| Formula | Space group | Functional | Formation energy [eV/atom] |
|---|---|---|---|
| LaCuPb | P63mc | DFT (r2SCAN) | -0.54 |
| Rb2LiFeCl6 | P4/mbm | r2SCAN+U+rVV10 | -1.74 |